DFT results

A surface Y atom (bonded to 5 O, and to Cl of the adsorbate; 1.1 Å below the adsorbate-free surface's top heavy atom; Y-O 2.17 to 2.55 Å, Y-adsorbate Cl 2.91 Å) beside reacted HfCl4 (split into Cl3Hf (on O and Y) and Cl (on Y)) on bare bixbyite Y2O3(111) (coverage 0.52 per nm²) was studied in r²SCAN on r²SCAN+rVV10 geometries (remark: other products may be lower), where its atoms-in-molecules (AIM) charge on Y in the ground state equals 2.20 e and its Q_Bader of Y (final state, incl. core-hole charge) equals 2.49 e.